DFT results

DD-PBE0 on HSE06 geometries run on diamond cubic Si (Fd-3m), Ga on Si's site next to interstitial Fe, charge 0, spin 3/2, about C3v symmetry, nucleus: Si with 4 Si at 2.35 to 2.36 Å, 4.58 Å from the atom with the most spin, mean of 3 alike (remark: the isotropic part lacks core polarization) finished: isotropic hyperfine interaction with the ²⁹Si nucleus = -2.72 MHz, silicon-29 dipolar hyperfine coupling constant (A∥ − A_iso)/2 = -0.41 MHz